## clean (001) face of HfO2 in the monoclinic phase, surface Hf atom (bonded to 4 O, and to O of the adsorbate; 0.8 Å below the adsorbate-free surface's top heavy atom) beside intact adsorbed acetic acid, areal coverage of 0.95 per square nanometer
HSE06 ΔSCF on r2SCAN+rVV10 geometries results
remark: its lab check passed, but had no case like this; the surface is metastable, as it has a lower form; its calibration, in a metal, may not carry over; at best metastable, as a reacted form is lower; a bond of the surface opens; less sure for a transition metal in a compound
Hf 4f7/2 XPS binding energy referred to the vacuum level of the surface before adsorption and calibrated to a single measured peak: 21.93 eV

## a-SiO2 functionalized with OH at 4.1 groups/nm², Hf atom (bonded to 4 Cl, and to 2 O of the surface) of intact adsorbed HfCl4, areal coverage of 0.69 per square nanometer
PBEsol ΔSCF on r2SCAN+rVV10 geometries results
remark: its lab check passed, but had no case like this; one small patch, and a learned potential made the glass; the surface is metastable, as it has a lower form; its calibration, in a metal, may not carry over; less sure for a transition metal in a compound
Hf 4f7/2 XPS binding energy referred to the vacuum level of the surface before adsorption and calibrated to a single measured peak: 22.53 eV